According to r2SCAN, Hg6SeS5 (P1) (remark: doubtful: it includes the strain energy of another functional's geometry) has an excess enthalpy over a mechanical mixture of P3221 HgSe and P3221 HgS of 2.572 meV/atom.